{"compound": "Cs2NdTbTe4", "space_group": "No. 51", "method": "r²SCAN", "remark": "4f moments left out", "magnetic moment [μB/atom]": 0.00}
{"compound": "InP3N6", "space_group": "No. 122", "method": "r²SCAN", "magnetic moment [μB/atom]": 0.00}
{"compound": "Ni13OsZn6Ga4", "space_group": "No. 1", "method": "r²SCAN", "magnetic moment [μB/atom]": 0.00}
{"compound": "LaAlWO6", "space_group": "No. 163", "method": "r²SCAN", "magnetic moment [μB/atom]": 0.00}
{"compound": "B13C4N13", "space_group": "No. 9", "method": "r2SCAN+rVV10", "magnetic moment [μB/atom]": 0.00}
{"compound": "TaMoB2", "space_group": "No. 38", "method": "r²SCAN", "magnetic moment [μB/atom]": 0.00}
{"compound": "Ti13W2O32", "space_group": "No. 5", "method": "r2SCAN+rVV10", "magnetic moment [μB/atom]": 0.00}
{"compound": "Rb2Ir3Pt7Si5", "space_group": "No. 5", "method": "PBEsol", "magnetic moment [μB/atom]": 0.00}
{"compound": "NaBiO3", "space_group": "No. 163", "method": "HSE06", "magnetic moment [μB/atom]": 0.00}
{"compound": "Cu16Cd8GeSi8Te7S24", "space_group": "No. 8", "method": "r2SCANh", "magnetic moment [μB/atom]": 0.00}
{"compound": "ZnAl2SiN4", "space_group": "Cm", "method": "r²SCAN", "magnetic moment [μB/atom]": 0.00}
{"compound": "Ga2SnGeTe2", "space_group": "No. 160", "method": "r2SCAN+rVV10", "magnetic moment [μB/atom]": 0.00}
{"compound": "Ba8O(O2)7", "space_group": "No. 129", "method": "r²SCAN", "magnetic moment [μB/atom]": 0.00}
{"compound": "Nb2Cu2GeSi", "space_group": "No. 99", "method": "r²SCAN", "magnetic moment [μB/atom]": 0.00}
{"compound": "Na3Ga3WO6(AsO4)2", "space_group": "P321", "method": "r²SCAN", "magnetic moment [μB/atom]": 0.00}
{"compound": "RbNaGe2O5", "space_group": "No. 14", "method": "HSE06", "magnetic moment [μB/atom]": 0.00}
{"compound": "RbNa2Sc2InO6", "space_group": "No. 194", "method": "HSE06", "magnetic moment [μB/atom]": 0.00}
{"compound": "CsCa2PdSbO6", "space_group": "No. 15", "method": "r2SCAN+rVV10", "magnetic moment [μB/atom]": 0.00}
{"compound": "Mg2CdZn2S5", "space_group": "No. 4", "method": "r²SCAN", "magnetic moment [μB/atom]": 0.00}
{"compound": "Sm5NiBi2", "space_group": "No. 140", "method": "r²SCAN", "remark": "4f moments left out; the magnetic order is undecided", "magnetic moment [μB/atom]": 0.14}
{"compound": "Rb2Zn6O7", "space_group": "No. 58", "method": "r2SCAN+rVV10", "magnetic moment [μB/atom]": 0.00}
{"compound": "ErAl3Ge3", "space_group": "No. 148", "method": "r²SCAN", "remark": "4f moments left out", "magnetic moment [μB/atom]": 0.00}
{"compound": "PbAs2O6", "space_group": "No. 162", "method": "HSE06", "magnetic moment [μB/atom]": 0.00}
{"compound": "HfVOs", "space_group": "No. 74", "method": "r²SCAN", "magnetic moment [μB/atom]": 0.00}